According to r2SCAN meta-GGA, monoclinic HgAl5 (P2/m) (remark: doubtful: the k-mesh, or the interpolation on it, may be too coarse) has a density of electronic states g(E) within roughly 0.2 eV on either side of the Fermi level of 0.357 states/eV per atom. According to DFT-LDA, monoclinic Ni3Sn2Bi2 (Cm) ((010) biaxial strain, ε = -2%) (remark: doubtful: the k-mesh, or the interpolation on it, may be too coarse) has a density of electronic states g(E) within roughly 0.2 eV on either side of the Fermi level of 0.420 states/eV per atom. At the PW91 level, TaVS5 (I4mm) (at 1.5 GPa) shows a density of electronic states g(E) within roughly 0.2 eV on either side of the Fermi level of 0.577 states/eV per atom. At the GGA-PBE level, orthorhombic Pt4Pd2GeSi2 (Immm) (uniaxially strained by -1.5% along [010]) shows a density of electronic states g(E) within roughly 0.2 eV on either side of the Fermi level of 0.285 states/eV per atom, an elastic strain energy of 1.151 meV per atom and a uniaxial normal stress (compression negative) of -1.609 GPa. At the GGA-PBEsol level, tetragonal Li2Ag3 (I4/mmm) ((001) in-plane biaxial strain of +2.4%, no out-of-plane cell relaxation) (remark: doubtful: the k-mesh, or the interpolation on it, may be too coarse) shows a density of electronic states g(E) within roughly 0.2 eV on either side of the Fermi level of 0.286 states/eV per atom. At the GGA-PBEsol level, orthorhombic ScVSiGe (Pmc2_1) ((100) biaxial strain, ε = -2.4%) (remark: doubtful) shows a density of electronic states g(E) within roughly 0.2 eV on either side of the Fermi level of 0.362 states/eV per atom. At the r2SCAN+D3(BJ) level, rhombohedral Sn2PbSi (R3m) (uniaxially strained by +1% along [0001]) shows a density of electronic states g(E) within roughly 0.2 eV on either side of the Fermi level of 0.095 states/eV per atom. According to GGA-PBEsol, orthorhombic ordered MnP0.5As0.5 (Pmn2_1) ((001) biaxial strain, ε = -3%) (remark: doubtful: the average over energy may be far from the value at the Fermi level itself, and can even change the other way) has a density of electronic states g(E) within roughly 0.2 eV on either side of the Fermi level of 0.532 states/eV per atom. According to PW91, orthorhombic ZrWMo (Imma) has a density of electronic states g(E) within roughly 0.2 eV on either side of the Fermi level of 0.517 states/eV per atom. According to DFT-LDA, orthorhombic Cr2AsBr2I (Pmm2) (constrained to the Cr2PBr2I lattice) has a density of electronic states g(E) within roughly 0.2 eV on either side of the Fermi level of 0.351 states/eV per atom, a spin polarisation in the vicinity of the Fermi level of 91.13 % and a maximum local spin moment of 3.425 μB. At the GGA-PBE level, hexagonal TaP (P-6m2) shows a density of electronic states g(E) within roughly 0.2 eV on either side of the Fermi level of 0.148 states/eV per atom. At the GGA-PBEsol level, YNi2B2C (I4/mmm) (-2% uniaxial strain along [001]) shows a density of electronic states g(E) within roughly 0.2 eV on either side of the Fermi level of 0.426 states/eV per atom and an elastic strain energy of 2.382 meV per atom. At the GGA-PBEsol level, Ag3Au3Sn2 (Pm) shows a density of electronic states g(E) within roughly 0.2 eV on either side of the Fermi level of 0.277 states/eV per atom. According to GGA-PBEsol, hexagonal Al2ZnSnO6 (P-6m2) (constrained to the Sc2ZnSnO6 lattice) (remark: doubtful) has a density of electronic states g(E) within roughly 0.2 eV on either side of the Fermi level of 0.070 states/eV per atom. At the WC level, a freestanding sheet of TiSnTaSe6 shows a density of electronic states g(E) within roughly 0.2 eV on either side of the Fermi level of 0.214 states/eV per atom. At the r2SCAN meta-GGA level, zinc-blende GaBi (F-43m) (+0.8% uniaxial strain along [001]) (remark: doubtful: the k-mesh, or the interpolation on it, may be too coarse) shows a density of electronic states g(E) within roughly 0.2 eV on either side of the Fermi level of 0.066 states/eV per atom. At the GGA-PBEsol level, orthorhombic ordered Sn0.4Si0.6 (Imm2) (remark: doubtful) shows a density of electronic states g(E) within roughly 0.2 eV on either side of the Fermi level of 0.054 states/eV per atom. At the GGA-PBE level, orthorhombic ScNbGe2 (Amm2) shows a density of electronic states g(E) within roughly 0.2 eV on either side of the Fermi level of 0.577 states/eV per atom and a mean Fermi velocity ⟨vF⟩ of 3.553 10⁵ m/s. At the r2SCAN meta-GGA level, Ti4Si3Ge (Cmmm) (+1.2% shear strain between [010] and [001]) shows a density of electronic states g(E) within roughly 0.2 eV on either side of the Fermi level of 0.492 states/eV per atom. According to GGA-PBE, rhombohedral VCr2N3 (R32) has a density of electronic states g(E) within roughly 0.2 eV on either side of the Fermi level of 0.714 states/eV per atom, an orientationally averaged unscreened plasma frequency of 4.487 eV, an in-plane Drude plasma frequency of 4.073 eV, a c-axis Drude plasma frequency of 5.216 eV, an orientationally averaged ρλ figure of merit of 7.649 10⁻¹⁶ Ω m² and a basal-plane ρλ of 8.839 10⁻¹⁶ Ω m². At the rev-vdW-DF2 level, monoclinic CoCuTe3 (C2/m) ((001) biaxial strain, ε = -2%) shows a density of electronic states g(E) within roughly 0.2 eV on either side of the Fermi level of 0.757 states/eV per atom, a spin polarisation in the vicinity of the Fermi level of -18.28 %, a maximum local spin moment of 0.456 μB, an elastic strain energy of 6.736 meV per atom and an average in-plane stress (tensile positive) of -2.538 GPa. According to GGA-PBE, rhombohedral SnCSi6 (R3m) (remark: doubtful) has a density of electronic states g(E) within roughly 0.2 eV on either side of the Fermi level of 0.088 states/eV per atom. According to DFT-LDA, Fe5Co4Pd (P4/mmm) (+1% biaxial strain in the (001) plane, other dimensions held) has a density of electronic states g(E) within roughly 0.2 eV on either side of the Fermi level of 0.810 states/eV per atom, a spin polarisation in the vicinity of the Fermi level of -65.62 % and a maximum local spin moment of 2.820 μB. According to r2SCAN meta-GGA, a freestanding sheet of VWS2Se2 (constrained to the NbWS2Se2 lattice) (remark: doubtful: the average over energy may be far from the value at the Fermi level itself, and can even change the other way) has a density of electronic states g(E) within roughly 0.2 eV on either side of the Fermi level of 0.425 states/eV per atom. According to optB88-vdW, trigonal ordered SnSe1.5Te0.5 (P3m1) (constrained to the Mo2Se3Te lattice) has a density of electronic states g(E) within roughly 0.2 eV on either side of the Fermi level of 0.567 states/eV per atom. At the revPBE level, cubic Mo2Ir (Fm-3m) (3 GPa) shows a density of electronic states g(E) within roughly 0.2 eV on either side of the Fermi level of 0.944 states/eV per atom and a mean Fermi velocity ⟨vF⟩ of 3.864 10⁵ m/s. According to PBE+D3, hexagonal BaLi2 (P6/mmm) has a density of electronic states g(E) within roughly 0.2 eV on either side of the Fermi level of 0.697 states/eV per atom, a mean Fermi velocity ⟨vF⟩ of 4.665 10⁵ m/s, a VRH shear modulus G of 6.17 GPa, an aggregate Young's modulus Y (VRH) of 15.28 GPa, a C11 of 18.27 GPa and a C12 of 6.30 GPa. In experiments on FeNi3 (Pm-3m), the ordered moment is 2.97 μB (Cu3Au type, for Fe, ordered, neutron diffraction). At the r2SCAN meta-GGA level, L12 FeNi3 (Pm-3m) shows a density of electronic states g(E) within roughly 0.2 eV on either side of the Fermi level of 0.587 states/eV per atom, a mean Fermi velocity ⟨vF⟩ of 3.951 10⁵ m/s, a spin polarisation in the vicinity of the Fermi level of -58.49 % and a maximum local spin moment of 3.135 μB. At the LAK level, trigonal SrCu2Sb2 (P-3m1) shows a density of electronic states g(E) within roughly 0.2 eV on either side of the Fermi level of 0.450 states/eV per atom. At the revTPSS level, tetragonal Hf2Au (I4/mmm) shows a density of electronic states g(E) within roughly 0.2 eV on either side of the Fermi level of 0.354 states/eV per atom and a mean Fermi velocity ⟨vF⟩ of 4.981 10⁵ m/s. According to r2SCAN meta-GGA, ZnAl (Pm-3m) has a density of electronic states g(E) within roughly 0.2 eV on either side of the Fermi level of 0.327 states/eV per atom and a mean Fermi velocity ⟨vF⟩ of 17.34 10⁵ m/s. According to DFT-LDA, rhombohedral ordered Ga0.5Al0.5 (R-3m) ((10-10) biaxial strain, ε = +3%) has a density of electronic states g(E) within roughly 0.2 eV on either side of the Fermi level of 0.382 states/eV per atom and an average in-plane stress (tensile positive) of 0.448 GPa.